DFT results

compound & system & functional & remark & core-level I 3d5/2 binding-energy shift (relative to I bonded to Ti in gaseous titanium tetraiodide, after adding the adsorbate-free surface's work function) [eV] \\
\hline
CoSi$_2$(111) without adsorbates, its outer trilayer consisting of one Co plane between two Si planes & I atom (bonded to Ti) of intact adsorbed TiI4, surface coverage 0.91 nm⁻² & PBEsol ΔSCF on r²SCAN+rVV10 geometries & not checked against measurements; partly dissociated, with a bond stretched by over 18%; at best metastable, as a reacted form is lower & -1.83 \\